First-principles data

Calculations on CdSnS2 (R-3m) with GGA-PBEsol (remark: doubtful: the gap is so narrow that the bands may be crossed or inverted) yield a theoretical band-gap energy of 0.0 eV.

With GW (G₀W₀@r2SCAN), we obtain for Cu3Ga3SiSe8 (P-4) a theoretical band-gap energy of 1.6 eV.

Calculations on the Nb-Ru-Mo compound NbRuMo4 (Cmmm) with WC+SOC yield a theoretical band-gap energy of 0.0 eV.

With rVV10, we obtain for VCdI4 (C2/m) a theoretical band-gap energy of 0.3 eV.

With GGA-PBEsol, we obtain for barium strontium silver phosphide (BaSrAg2P2) (P-3m1) a theoretical band-gap energy of 0.0 eV.

With N12-SX, we obtain for ScAgSe2 (R3m) (-1.5% uniaxial strain along [0001]) a theoretical band-gap energy of 1.7 eV.

With TASK, we obtain for Ga4AlP2As3 (R3m) a theoretical band-gap energy of 2.1 eV.

Calculations on magnesium nickel oxide (MgNiO2) (Pmmm) with r²SCAN yield a theoretical band-gap energy of 2.5 eV.

With HSE, we obtain for Mg5TiSn2 (C222) a theoretical band-gap energy of 0.0 eV.

Calculations on YSc2AlO6 (R3) with HSE yield a theoretical band-gap energy of 6.1 eV.

Calculations on zinc-blende beryllium sulfide (+3% biaxial (001) strain at constant perpendicular cell length) with GGA-PBEsol yield a theoretical band-gap energy of 2.8 eV. Measurements on unstrained BeS (F-43m) find a band gap of 5.5 eV.

Calculations on titanium copper germanide (Ti2CuGe) (P4/mmm) (+0.5% (001) biaxial strain) with LDA (VWN) yield a theoretical band-gap energy of 0.0 eV.

Calculations on AuMg4 (I4/mmm) with DFT-LDA yield a theoretical band-gap energy of 0.0 eV.

With GGA-PBEsol, we obtain for tantalum monoboride (Cmcm) (+1.6% biaxial (001) strain at constant perpendicular cell length) a theoretical band-gap energy of 0.0 eV. Experimentally, unstrained TaB (Cmcm) has a band gap of 0 eV (a metal, no gap).

With revTPSS, we obtain for SrCa2SSe2 (Immm) a theoretical band-gap energy of 2.2 eV.

Calculations on molybdenum germanide (MoGe) (Cmcm) (in the MoSi lattice) with AM05 yield a theoretical band-gap energy of 0.0 eV.

With HSE, we obtain for B2NP (P-4m2) (+3% biaxial strain in the (110) plane) a theoretical band-gap energy of 1.8 eV.

With DFT-LDA, we obtain for gallium aluminum antimonide (GaAlSb2) (P-4m2) a theoretical band-gap energy of 0.5 eV.

With r²SCAN, we obtain for Cd2Zn2TeS3 (Cm) a theoretical band-gap energy of 0.8 eV.

Calculations on boron nitride (F-43m) (+1.2% uniaxial deformation along [111]) with DD-RSH-CAM yield a theoretical band-gap energy of 6.6 eV. As measured, unstrained BN (cubic, F-43m) has a band gap of 6.17 eV (single crystal, indirect, estimated from luminescence, cathodoluminescence).

Calculations on MnFeAuC (P2/m) with rev-vdW-DF2 yield a theoretical band-gap energy of 0.0 eV.

Calculations on Te5Se3O16 (Pm) with PBEsol+D3(BJ) yield a theoretical band-gap energy of 3.1 eV.

Calculations on the Ta-Fe-Pt-Pd compound TaFePtPd (I-4m2) (+2% (001) biaxial strain) with GGA-PBEsol yield a theoretical band-gap energy of 0.0 eV.

With r²SCAN, we obtain for scandium tin selenide (Sc2SnSe4) (Fd-3m) a theoretical band-gap energy of 0.8 eV.

With TM, we obtain for rhombohedral BiAlO3 (+1.6% (11-20) biaxial strain) a theoretical band-gap energy of 2.7 eV.

With HSE, we obtain for the Mo-Co compound MoCo (P4/mmm) (+2% biaxial (001) strain at constant perpendicular cell length) a theoretical band-gap energy of 0.0 eV.

Calculations on Zn3S2Se (P3m1) with GW (G₀W₀@PBE) yield a theoretical band-gap energy of 2.7 eV.

With DFT-LDA, we obtain for lutetium monotelluride (P-6m2) (in the ZrTe lattice) a theoretical band-gap energy of 0.0 eV.

With HISS, we obtain for Cs2SiS3 (C2/m) a theoretical band-gap energy of 4.5 eV.

Calculations on the Y-Co-Al compound Y2Co3Al (R-3m) with HSE yield a theoretical band-gap energy of 0.0 eV.

With HISS, we obtain for Pb3Sn2S4Se (R3m) (-1.6% (0001) biaxial strain) a theoretical band-gap energy of 0.1 eV.

Calculations on SrCdAsI (R-3m) (+1% (0001) biaxial strain) with DFT-LDA yield a theoretical band-gap energy of 0.4 eV.